Within PBEsol, the (110) surface of Ta4WCr (P4/mmm) (6.7 Å film) is found to have a surface energy of 2.9 J/m2. Rb2Co2NiS4 (110) (Fmmm) (4.9 Å film) was studied in r²SCAN+rVV10, where its maximum site-projected spin moment equals 1.867 Bohr magnetons. Within r2SCAN, the (11-20) surface of CsPtF6 (R-3m) (8.0 Å film) is found to have a surface energy of 0.1 J/m2. Within optPBE-vdW, Ti2NiAl (100) (I4/mmm) (8.2 Å film) (remark: doubtful: it includes the strain energy of another functional's geometry) is found to have a surface energy of 1.8 J/m2. HfZr5C4 (100) (C2/m) (13.9 Å film) was studied in PBEsol, where its computed band gap equals 0.0 eV. Within r²SCAN+rVV10, Ti2MnIn (110) (P4/mmm) (4.3 Å film) is found to have a computed band gap of 0.0 eV. Within MACE-MPA-0 (machine-learned potential), NbCo (Pnma) is found to have an atomic volume of 14 A^3/atom. Within PBEsol, LiTlHgTe2 (110) (C2/m) (8.6 Å film) is found to have a VBM depth below vacuum of 5.0 eV. Within r2SCAN, Pb substituting for Ti in Ti3Sn (Pm-3m) (1 in 24) is found to have a mean distance between the dopant and its 12 nearest neighbours of 2.997 Å and a ΔV/V (per-atom volumes) of 1.272 %. Pd6NiAl2 (Fmmm) was studied in PBEsol, where its θ_D^el equals 341.6 K. Within HISS+SOC, GaAlSb2 (110) (I-42d) (8.7 Å film) is found to have a computed band gap of 1.3 eV. Within SevenNet-l3i5 (machine-learned potential), a sheet of PtTeSe4 (C2/m) (1 layer) (remark: doubtful: it includes the strain energy of another functional's geometry) is found to have an E_f of -0.2 eV/atom.